Simulation summary

Task: estimate the rSCAN result for AsCs₂P₂ [C2/m] (remark: doubtful: it includes the strain energy of another functional's geometry).
Answer: energy of mixing from Cs2As3 and Cs2P3 in the Fmmm structure 18.23 meV/atom